pristine TiN(100), reaction PhSH → SH* + C6H5* (PhSH = benzenethiol), supercell area 1.16 nm², p_gas = 10 Pa / transition-state theory on rev-vdW-DF2//r2SCAN+rVV10 (remark: this method missed its lab check on sticking probabilities; the product can fall back, so it assumes a further step that takes 1 s; with estimated vibrations) / lg(r_net / s⁻¹) per site, competing pathways excluded, T = 150 °C -0.9 / lg(r_net / s⁻¹) per site, competing pathways excluded, T = 250 °C -3.4 / lg(r_net / s⁻¹) per site, competing pathways excluded, T = 350 °C -5.1 / lg(r_net / s⁻¹) per site, competing pathways excluded, T = 450 °C -6.3